Computed values

free-standing 4-cation-layer (0001) slab of hexagonal P-3m1 La₂O₃, indexed on a 3.9 × 3.9 × 6.1 Å cell, 2×2 supercell, 1 O per face each replaced by 2 F, per 53 Å² cell | HSE06 on r2SCAN+rVV10 geometries (remark: not checked against measurements; it may have no barrier to the lower form; only metastable; the k-mesh can miss a band edge) | depth of the bulk conduction band minimum below the higher of the two surface vacuum levels: 0.99 eV | bulk-referenced electron affinity (lower-vacuum-level side): 0.91 eV
a free-standing (211) film of 5 cation layers cut from antipolar orthorhombic (Pbca) HfO2, indexed on a 10.0 × 5.2 × 5.0 Å cell, with 3 HF taken up on each face per 89 Å² cell | one-shot HSE06 on r2SCAN+rVV10 orbitals and geometries (remark: not checked against measurements; sensitive to the arrangement of H; the k-mesh can miss a band edge) | electron affinity from the bulk CBM, averaged over both surfaces: 2.69 eV
free-standing (101) slab of polar orthorhombic (Pca21) Hf₀.₅Zr₀.₅O₂ with 8 cation layers, [001] polar axis, Hf and Zr on alternating atomic planes, adsorption of 3 H₂O per face plus transfer of 1 H⁺ from the positive to the negative face in each 37 Å² cell | r2SCAN+rVV10 (remark: not checked against measurements; sensitive to the arrangement of H; the k-mesh can miss a band edge) | bulk-based EA of the negatively polarized surface: 1.01 eV
6-cation-layer free-standing (2̄01) slab of C2/m θ-Al₂O₃, planes indexed in a 11.8 × 2.9 × 5.6 Å lattice, (2×1) surface mesh, loading of 2 HF/41 Å² on each face | r2SCAN+rVV10 (remark: not checked against measurements; sensitive to the arrangement of H; the k-mesh can miss a band edge) | electron affinity from the bulk CBM, averaged over both surfaces: 0.94 eV
free-standing TiO₂ in the rutile structure (P42/mnm, (110) slab, thickness = 6 cation layers), 2×1 cell, bare, 2 Dy on Ti sites and 1 O vacancy per 38 Å² cell, dopants in the middle layers | one-shot HSE06 on r2SCAN+rVV10 orbitals and geometries (remark: not checked against measurements; one-shot gaps come out too wide in this compound; the k-mesh can miss a band edge; 4f levels left out) | EA (higher-vacuum-level surface): 4.95 eV | E_vac − E_CBM on the side where the vacuum level is lower: 4.27 eV | computed bandgap energy (counting any surface states): 3.5 eV
free-standing TiO₂ in the rutile structure (P42/mnm, (110) slab, thickness = 6 cation layers), 2×1 cell, bare, 1 Ca on Ti sites and 1 O vacancy per 38 Å² cell, dopants in the middle layers | one-shot HSE06 on r2SCAN+rVV10 orbitals and geometries (remark: not checked against measurements; one-shot gaps come out too wide in this compound; the k-mesh can miss a band edge) | EA (higher-vacuum-level surface): 4.69 eV | E_vac − E_CBM on the side where the vacuum level is lower: 4.32 eV | computed bandgap energy (counting any surface states): 3.8 eV